Simulation summary

Q: What does GGA-PBEsol give for Fe (space group Im-3m) (in tension along [110], other stresses relaxed)?
A: The spacing of the Fe-Fe neighbours stretched most by the load at 0% strain in tension is 2.415 Å, the spacing of the Fe-Fe neighbours stretched most by the load at 1% strain in tension is 2.427 Å, the spacing of the Fe-Fe neighbours stretched most by the load at 2.5% strain in tension is 2.446 Å, the spacing of the Fe-Fe neighbours stretched most by the load at 5% strain in tension is 2.481 Å, the spacing of the Fe-Fe neighbours stretched most by the load at 7.5% strain in tension is 2.517 Å and the spacing of the Fe-Fe neighbours stretched most by the load at 10% strain in tension is 2.553 Å.

Task: estimate the LAK on r2SCAN geometries result for an O atom (bonded to 1 Ga and 3 Zn; 3.65 Å from the defect) at interstitial H (charge -1; as H on metal; nearest metals Zn at 1.6 Å, Ga at 1.8 Å, In at 2.8 Å, In at 3.1 Å and In at 3.3 Å) in amorphous In-Ga-Zn oxide (In:Ga:Zn = 2:1:2) (remark: such values missed their lab check; a learned potential made the glass; usually not the lowest form at this charge; the sign means little, as η is near 1).
Answer: ¹⁷O C_Q 2.47 MHz

Q: What does RPBE//rev-vdW-DF2 give for the decomposition Si(CH$_3$)$_3$* → Si(CH$_3$)$_2$* + CH$_3$* on CuAl(001) in its η2 phase (Al/Cu-terminated, axes b < c < a) (remark: not checked against measurements)?
A: The reaction energy at infinite separation of the adsorbed species is -0.07 eV.

Task: estimate the r²SCAN result for an O atom (bonded to 3 In; 3.81 Å from the defect) at an O vacancy holding one H (charge +1; as H on metal; the missing O was bonded to 3 In and 1 Zn; nearest metals In at 1.8 Å, In at 2.0 Å, Zn at 2.2 Å, In at 2.4 Å and In at 3.4 Å) in amorphous indium zinc oxide with an atomic In:Zn ratio of 5:1 (remark: not checked against measurements; a learned potential made the glass; includes a lasting rearrangement of the glass; without the cell's charged background, about 0.2 eV higher per unit of positive charge; with the core hole its sign may differ).
Answer: initial-state oxygen 1s core-electron binding energy minus its mean value in the film without defects -0.41 eV and initial-state O 1s core-level shift (CLS) from the same atom's binding energy in the pristine structure -0.01 eV

Task: estimate the r2SCAN molecular dynamics result for a recoiling O atom in HfO2 (monoclinic baddeleyite structure, axes a < b < c, β = 99°, bonded to 4 Hf, 192-atom cell at 0 K, kicked along [-0.2 -0.29 -1], 33° from pointing at a bonded neighbour, on a line that passes 0.9 Å from the O atom 2.5 Å ahead).
Answer: max. KE of any other atom (E$_{PKA}$ = 11.9 eV) 2.1 eV, max. KE of any other atom (E$_{PKA}$ = 17.2 eV) 3.4 eV, max. KE of any other atom (E$_{PKA}$ = 20.6 eV) 4.0 eV, max. KE of any other atom (E$_{PKA}$ = 24.8 eV) 4.0 eV, max. KE of any other atom (E$_{PKA}$ = 29.7 eV) 4.5 eV and max. KE of any other atom (E$_{PKA}$ = 35.7 eV) 7.7 eV

Task: estimate the r2SCAN molecular dynamics result for one impact of a neutral 25 eV He atom on W(100) without adsorbates (target at 0 K, bombarded at normal incidence, line of incidence 1.45 Å from W in the surface plane and 1.35 Å from W 1.5 Å beneath it, depth zero at the highest host atom, negative on the vacuum side) (remark: the total energy wasn't well conserved; one trajectory, not a mean).
Answer: E$_k$(projectile) at t = 409.5 fs 0.60 eV

Q: What does r2SCAN on r2SCAN+rVV10 geometries give for a C atom (in C2H5Zn; bonded to 2 H, C and Zn) of reacted ZnEt2 (split into C2H5ClZn (with Cl from the slab, on Cl) and C2H5 (on Ge)) on Cl-terminated Si$_{0.5}$Ge$_{0.5}$(100)-(2×1) (one Cl per dimer atom) (at a coverage of 0.82/nm²) (remark: one random arrangement of the alloy; other products may be lower)?
A: The Bader charge on C in the ground state is -0.35 e, the Bader charge on core-ionised C, counting the hole's positive charge is -1.14 e and the increase in the adsorbate's Bader electron population with the core hole (an overestimate of the charge transfer) is 0.23.

Task: estimate the HSE06 on r2SCAN geometries result for a Ga atom (bonded to 4 O at 1.81 to 1.89 Å) (the lower in coupling of 2 such) in amorphous In-Ga-Zn oxide (In:Ga:Zn = 5:1:3) (defect-free, quenched sample 5) (remark: such values missed their lab check; a learned potential made the glass).
Answer: ⁷¹Ga QCC (C_Q) -13.8 MHz

Task: estimate the HISS result for a Ge dangling bond (backed by three Ge) near the interface of GeO2 on Ge(001) (1.5 Å into the Ge from interface 2, total charge 0, reaction: Ge• + NH3 → Ge-NH2 + H) (remark: one path at one site in one model; the bonds that change differ from those named; the released atom ends up bonded, not free; an end point may not be fully relaxed; may include a change elsewhere in the stack; not checked against measurements).
Answer: relative energy of the initial state (zero: separated neutral dangling bond and NH$_3$ gas molecule) 0.13 eV, ΔE$_{TS}$ vs. DB⁰ + NH$_3$(g) 1.50 eV and E$_{FS}$ relative to neutral DB + NH$_3$(g) 0.17 eV

Q: What does r²SCAN give for a Ga atom (bonded to 4 O; 3.65 Å from the defect) at interstitial H (charge +1; as a hydroxyl; nearest metals Ga at 2.4 Å, Ga at 2.5 Å, Ga at 2.6 Å, Ga at 3.0 Å and Ga at 3.4 Å) in amorphous In-Ga oxide (In:Ga = 1:5) (remark: such values missed their lab check; a learned potential made the glass; the sign means little, as η is near 1)?
A: The ⁷¹Ga QCC (C_Q) is -10.5 MHz and the electric field gradient asymmetry parameter is 0.92.

Q: What does HSE give for substitutional Nb on the Al site (Nb$_{Al}$) in Al$_5$Y$_3$O$_{12}$ garnet (at the 16a Wyckoff position with 6 O nearest neighbours, average distance 1.92 Å)?
A: The shortest Nb–O bond length, q = +2 is 1.96 Å, the Nb off-site displacement, q = +2 is 0.00 Å, the shortest Nb–O bond length, q = +1 is 1.98 Å, the Nb off-site displacement, q = +1 is 0.00 Å, the shortest Nb–O bond length, q = 0 is 2.08 Å and the Nb off-site displacement, q = 0 is 0.00 Å.

Task: estimate the r²SCAN result for interstitial H in amorphous Sn-Zn oxide (Sn:Zn = 1:1) (Fermi level at the conduction band minimum, against ½H2) (remark: a learned potential made the glass; not checked against measurements).
Answer: standard deviation over samples of the lowest formation energy among all sites, charge +1 0.09 eV and σ(E$_f$) across samples (lowest-energy site, q = -1, only the hydride for q = -1) 0.15 eV